LAK on r2SCAN geometries predicts that an O atom (bonded to 2 In; to 3 In without the defect; 2.92 Å from the defect) at an O vacancy (charge 0; the missing O was bonded to 1 In, 1 Ga and 1 Zn; nearest metals Ga at 1.5 Å, Zn at 1.8 Å, In at 1.8 Å, In at 3.4 Å and Zn at 3.4 Å) in melt-quenched amorphous InGaZnO4 (quench rate 3 K/ps) (remark: such values missed their lab check; a learned potential made the glass) has a ¹⁷O C_Q of 3.49 MHz. PBEsol at r2SCAN's lattice predicts that a native oxygen interstitial in monoclinic HfO2 (charge -2, C1 symmetry) has a mean separation of the defect's oxygen atom from 2 neighbouring hafnium atoms of 2.091 Å. HSE06 on r2SCAN+rVV10 geometries predicts that Er in place of Al at the 180° domain wall on (10-10) in wurtzite AlN (the zigzag inversion boundary IDB*, charge 0, one defect per 93 Å² of wall) (remark: not checked against measurements) has a defect-to-DW binding energy (positive means attraction) of 0.045 eV and an absolute energy difference between the two domains of 0.000 eV. rev-vdW-DF2 predicts that the elementary step IrCl(CO)* → IrCl* + CO* on Si-terminated IrSi(011) (b < a < c setting) has a transition-state Ir–C bond length for the bond being broken of 2.62 Å, a magnitude of the TS imaginary frequency with the slab atoms held fixed of 115 1/cm, a Bader charge on the adsorbate in the transition state (net) of -0.98 e and a zero-point energy correction to the forward activation energy of -0.02 eV. optB88-vdW//r2SCAN+rVV10 gives the reaction H2 → H* + H* on bare W(110) surface (1.13 nm² cell) (remark: r2SCAN+rVV10 missed its lab check on barriers) an apparent activation energy relative to the separated reactants of -0.30 eV. harmonic transition-state theory on rev-vdW-DF2 predicts that the formation of HN(CH3)2* and Al* from Al(N(CH3)2)* and H* on the Al/Sc-terminated (111) surface of Al3Sc (remark: this method missed its lab check on barriers; the saddle is only one stage's, and another may be higher; a lower path, on which other bonds change too, may exist; DFT didn't follow the whole path) has a log10 of the forward rate constant in s⁻¹ at 200 °C, per site at unit coverages of -2.4, a log10 of the forward rate constant in s⁻¹ at 300 °C, per site at unit coverages of 0.2, a log10 of the forward rate constant in s⁻¹ at 400 °C, per site at unit coverages of 2.1 and a base-10 logarithm of the per-site reverse rate constant in s⁻¹ at 300 °C and unit coverages of 3.0. r2SCAN+rVV10 predicts that the reaction [C4H7O2]* + HfCp(NMe2)3 → NMe2* + [C4H7O2]Hf(C5H5)(NMe2)2 (HfCp(NMe2)3 = (cyclopentadienyl)tris(dimethylamido)hafnium) at a full inhibitor layer of butanoic acid (bound by nPrCOOH + OH* → C4H7O2* + H2O; 3.4 per nm²) on OH-terminated amorphous SiO2 (4.1 OH nm⁻²) (1.45 nm² cell) (remark: not checked against measurements; from a constrained structure, not a true saddle; one patch of a glass that a learned potential made; the slab has a lower form) has an apparent activation energy relative to the separated reactants of 1.23 eV and an activation energy from the adsorbed state of 2.08 eV. rev-vdW-DF2//r2SCAN+rVV10 predicts that AlCl3 adsorbed on GaN(10-10), with one OH on each top Ga and one H on each top N (coverage 1.01 per nm², reacted: split into AlOHCl2 (with OH from the surface, on O) and Cl (on Ga), 1 Al-Cl bond opened) (remark: not checked against measurements; counts from the monomer, though the vapour can be largely dimers; other products may be lower) has an energy change on reactive adsorption of the gas-phase molecule (negative if exothermic) of -2.32 eV. ωB97M-V//ωB97X-D3(BJ) predicts that gaseous RhCl(CO) (name: carbonylchlororhodium) has a Rh-centred 4d character of the orbital holding the additional electron in the structurally relaxed anion of 53 %, a Rh-centred 5s character of the orbital holding the additional electron in the structurally relaxed anion of 38 % and a r_rms of the extra electron's orbital in the relaxed anion of 1.6 Å. binary-encounter-Bethe (BEB) theory on Hartree-Fock orbitals with an ωB97M-V threshold gives gaseous FeI2(CO)3 (name: tricarbonyldiiodoiron) (remark: not checked against measurements; Hartree-Fock's electronic state may differ from DFT's; a ground state's spin is unsure) a total ionization cross section at an incident electron energy of 70 eV of 20.1 Å², a total ionization cross section at an incident electron energy of 100 eV of 19.5 Å², a total ionization cross section at an incident electron energy of 200 eV of 15.6 Å², a total ionization cross section at an incident electron energy of 500 eV of 9.39 Å² and a total ionization cross section at an incident electron energy of 1000 eV of 5.78 Å². r2SCAN on r2SCAN+rVV10 geometries predicts that a Cl atom (in Cl4Si2; bonded to Si; Cl-Si 2.11 Å; one of 3 alike) of the adsorbed product of the step N-H* + N-Si(SiCl3)Cl2* → (N)2Si(SiCl3)Cl* + HCl (earlier: Si2Cl6 binds at N-H and loses Cl as HCl; SiCl3 = trichlorosilyl) on (0001) face of beta-Si3N4 bearing 6.0 NH2 and 6.0 NH species per square nanometre (coverage 0.67 per nm²) (remark: the product may have lower forms) has a ground-state QTAIM charge of Cl of -0.75 e, a net Bader charge of the core-ionized chlorine atom, core-hole charge included of 0.00 e, an adsorbate's uptake of Bader electrons in response to core ionisation (overstates the charge transfer) of 0.15 and a range of initial-state Cl 2p3/2 core-level shifts among like atoms (max − min) of 0.20 eV. r2SCAN + Boltzmann transport with a constant mean free path predicts that CaPt2 in P63/mmc (r2SCAN structure) (remark: this method missed its lab check; a component's sign depends on the scattering that is assumed) has an ordinary R_H at 295 K (H ∥ a, low-field limit, negative if electron-like) of -5.46 ×10⁻¹⁰ m³/C, a low-field ordinary R_H (295 K, H ∥ c) of -2.28 ×10⁻¹⁰ m³/C and an orientationally averaged weak-field ordinary Hall coefficient at 295 K of -4.40 ×10⁻¹⁰ m³/C. ωB97M-V//ωB97X-D3(BJ) gives the gas-phase dissociation AlMe2(SH)⁺ → AlMe2 + SH⁺ (remark: not checked against measurements) a 0 K dissociation energy of 5.46 eV. r2SCAN + spin-orbit coupling predicts that orthorhombic RhGe (r2SCAN structure, axes b < a < c) has a ⟨v_F⟩ of 4.67 ×10⁵ m/s. PBEsol predicts that a free-standing 0.2 nm thick (0001) film of Co in P63/mmc (1 atomic layer) (remark: this method missed its lab check on elements' work functions) has a work function of 5.14 eV. r2SCAN-D4//ωB97X-D3(BJ) predicts that gaseous Ir(dmae)2⁺ (singlet, cation of: bis(2-dimethylaminoethoxo)iridium) has a singlet–triplet electronic energy gap (E_T − E_S) of 0.45 eV. HSE06 predicts that AlN:P (wurtzite, 8.33% of anion sites substituted) (stress-free, Al48P4N44 cell) (remark: the same calculation in r2SCAN+rVV10 missed its lab check) has an ion-clamped dielectric constant perpendicular to c of 4.52 and an ε∞ (E ∥ c) of 4.81. r2SCAN predicts that an O atom (bonded to 3 In and 1 Ga; 3.49 Å from the defect) at an O vacancy (charge 0; the missing O was bonded to 2 In and 1 Ga; nearest metals Ga at 1.6 Å, In at 1.7 Å, In at 2.2 Å, Zn at 3.8 Å and In at 3.9 Å) in amorphous In-Ga-Zn-O (In:Ga:Zn = 2:1:1) (remark: not checked against measurements; a learned potential made the glass; with the core hole its sign may differ) has an initial-state O 1s core-level binding energy shift relative to the O average in the defect-free film of -0.10 eV and an O 1s binding energy shift without final-state effects, relative to the same atom in the absence of the defect of 0.25 eV. HSE06 predicts that host-network oxygen near the interface of a-InGa3Zn2O8 covered by a-Al2O3 (4.0 Å into the amorphous InGa3Zn2O8 from interface 1, total charge +1, reaction: O-H → H on another O, sought towards the channel's middle) (remark: one path at one site in one model; the products have a lower arrangement; not checked against measurements) has a reverse activation energy of 0.53 eV and an energy difference between final and initial states, E_f − E_i of -0.48 eV. RPBE on r2SCAN+rVV10 geometries predicts that one Cr atom on free-standing pristine monolayer 1T-TiS2 (remark: the same calculation in r2SCAN+rVV10 missed its lab check) has a binding energy at the global-minimum site with respect to the free atom, positive if bound of 2.90 eV and a transition-state energy relative to the isolated atom, for passage through the sheet of -1.05 eV. transition-state theory on rev-vdW-DF2//r2SCAN+rVV10 predicts that the reaction O-[C4H12NSi]* + MoO2Br2 → O-MoOBr2(O[C4H12NSi])* at a full inhibitor layer of bis(dimethylamino)dimethylsilane (bound by SiMe2(NMe2)2 + H* → SiC4H12N* + C2H7N; 1.8 per nm²) on OH-terminated amorphous Al2O3 (7.2 OH nm⁻²) (1.11 nm² cell, gas at 10 Pa) (remark: not checked against measurements; from a constrained structure, not a true saddle; one patch of a glass that a learned potential made; the slab has a lower form; with estimated vibrations) has a log10 of the first-order rate constant for reaction of the adsorbed species, in s⁻¹, at 400 °C of -4.4. r2SCAN+rVV10 predicts that a free-standing (-111) film of 5 cation layers cut from monoclinic (P21/c) ZrO2 (at +3% biaxial strain, bare) (remark: this method missed its lab check) has a cation interlayer relaxation Δd_1,2 vs. bulk (counted from the surface inward, top and bottom averaged) of 0.2 % and a cation interlayer relaxation Δd_2,3 vs. bulk (counted from the surface inward, top and bottom averaged) of -0.2 %. r2SCAN predicts that a Zn atom (bonded to 4 O; 2.47 Å from the defect) at interstitial H (charge +1; as a hydroxyl; nearest metals Zn at 2.3 Å, Zn at 2.3 Å, Zn at 2.5 Å, Zn at 2.5 Å and In at 2.6 Å) in amorphous In-Zn mixed oxide with a molar In-to-Zn ratio of 1:3 (remark: not checked against measurements; a learned potential made the glass; without the cell's charged background, about 0.2 eV higher per unit of positive charge; with the core hole its sign may differ) has an initial-state Zn 1s core-level binding energy shift relative to the Zn average in the defect-free film of 0.27 eV and a Zn 1s binding energy shift without final-state effects, relative to the same atom in the absence of the defect of 0.18 eV. RPBE predicts that Al substituting for Co at the coincidence interface of Si-terminated CoSi2(111) with N-terminated WC-type TaN(0001) (one solute atom per 0.86 nm², matched at 7:12 surface cells, rotated by 10.9°, TaN strained by -2.2% and -2.2%) (remark: the same calculation in r2SCAN missed its lab check; an idealized interface, with no sites tried inside the TaN; a lower structure may exist; the clean interface may be only metastable; the conductor would break within itself first; the fracture surfaces are metastable) has a Rice-Wang strengthening energy per solute atom (positive = strengthening, negative = embrittling), solute remaining on the TaN surface of -0.44 eV. r2SCAN gives an In atom (bonded to 5 O; 2.11 Å from the defect) at an O vacancy (charge +2; the missing O was bonded to 3 In and 1 Ga; nearest metals In at 2.1 Å, Ga at 2.1 Å, In at 2.4 Å, In at 2.7 Å and Ga at 3.1 Å) in amorphous In-Ga mixed oxide with a molar In-to-Ga ratio of 2:1 (remark: such values missed their lab check, which had only other elements; a learned potential made the glass) a ¹¹⁵In quadrupolar coupling constant C_Q of 342 MHz and an electric field gradient asymmetry parameter of 0.41. HISS gives oxygen vacancy (V_O) in amorphous indium gallium zinc oxide with In:Ga:Zn = 1:3:6 (154-atom sample no. 6) (remark: a learned potential made the glass; not checked against measurements; corrected for the glass's own relaxation) a long-range migration barrier from the lowest-energy site, charge state +2 of 1.38 eV. r2SCAN predicts that an In atom (bonded to 6 O; to 5 O without the defect; 2.74 Å from the defect) at interstitial H (charge -1; as a hydroxyl; nearest metals In at 2.7 Å, In at 2.7 Å, In at 3.0 Å, In at 3.3 Å and In at 3.5 Å) in amorphous In-Ga-Zn-O (In:Ga:Zn = 3:1:1) (remark: such values missed their lab check, which had only other elements; a learned potential made the glass; it may ionize in a larger cell; metals trap two of the electrons, and in HSE06 such forms are almost never as stable as charge +1) has a ¹¹⁵In quadrupolar coupling constant C_Q of 309 MHz and an electric field gradient asymmetry parameter of 0.41. r2SCAN-D4/SMD//B3LYP-D4 gives cleavage of the Si–O bond in Si(CH3)2F-OSiH3, a molecular model of low-k organosilicate glass, by the HF2⁻ ion in water (3 further explicit waters, etchant at 1 mol/L, associative path) (remark: this method missed its lab check; the change with temperature is unreliable) a lg(k/s⁻¹) per bond from Eyring theory at 80 °C and c(etchant) = 1 mol/L of 2.9. harmonic transition-state theory on optB88-vdW//rev-vdW-DF2 predicts that the Mo(321) surface reaction C6H6* + O* → c-CCHCHCHCHCH* + OH* (remark: the same calculation in rev-vdW-DF2 missed its lab check on barriers) has a log10 of the forward rate constant in s⁻¹ at 200 °C, per site at unit coverages of -0.8, a log10 of the forward rate constant in s⁻¹ at 300 °C, per site at unit coverages of 1.7, a log10 of the forward rate constant in s⁻¹ at 400 °C, per site at unit coverages of 3.4 and a base-10 logarithm of the per-site reverse rate constant in s⁻¹ at 300 °C and unit coverages of 6.7. rev-vdW-DF2 predicts that Zn substituting for one Ni atom at a depth of 0.1 Å in Ni/Si-terminated NiSi(010) (axes b < a < c, Zn relaxes off the site) (remark: this method missed its lab check on pure metals) has an E_f(Zn_Ni) vs. solid Zn and FM bulk Ni of 0.52 eV and an E_segr from a like site at 5.0 Å depth to this site (negative if exothermic) of -1.55 eV. B2GP-PLYP-D3(BJ)//ωB97X-D3(BJ) gives the gas-phase dissociative electron attachment e⁻ + IrCp(CO)(PMe3) → Ir(CO)(PMe3) + Cp⁻ (remark: not checked against measurements) a thermochemical threshold E_th(0 K) of 2.43 eV. r2SCAN+rVV10 predicts that a C atom (bonded to 2 O and C) of intact adsorbed EtCOOH on clean (110) surface of NiAl (coverage 1.08 per nm²) has a minimum bond distance r_min(C–O) of 1.24 Å, a largest bond length d(C–O) of 1.30 Å, a d(C–C) of 1.49 Å and a z − z(top heavy atom of the adsorbate-free surface) of 3.1 Å.